At the r²SCAN level, AgCo7Ge8Te8 [P1] (remark: the magnetic order is undecided) shows a site magnetic moment (max.) of 0.28 μ_B, a magnetization of 0.01 T, a magnitude of the spin polarization at the Fermi level of 15 % and an energy of the lowest non-ferromagnetic order relative to the ferromagnetic state of 0.0 meV per magnetic atom.